First-principles data

gas-phase reaction SnMe3(NHEt) → SnMe3(NH2) + C2H4; ωB97M-V//PBE0-D3(BJ) (remark: not checked against measurements); Δ‡H at 298 K (one step) 256.4 kJ/mol; Gibbs free energy of activation at 298 K and 1 bar (one step) 257 kJ/mol; Gibbs free energy of activation at 500 K and 1 bar (one step) 257 kJ/mol; Gibbs free energy of activation at 700 K and 1 bar (one step) 258 kJ/mol